DFT results

| formula | theory | remark | result |
|---|---|---|---|
| ZrPtGe(001)/rhombohedral InSe(0001) interface | r2SCAN+rVV10 | this method failed a lab check: work of separation | work of separation W_sep 0.90 J/m2 |
| AlN(000-1)/Zr interface | r2SCAN meta-GGA | - | energy per unit interface area 0.15 J/m2 |
| AlInAs2(001) [zincblende (100)]/RbNdO2(10-14) stack | r2SCAN+rVV10 with HSE06 band edges | 4f levels left out | E_v(film) - E_v(substrate) 1.59 eV; E_c(film) - E_c(substrate) -1.80 eV |
| Cu6Sn5(001)/SiS2(110) interface | r2SCAN+rVV10 | - | shortest nearest-neighbor distance across the interface 2.35 Å; interface dipole 0.66 eV |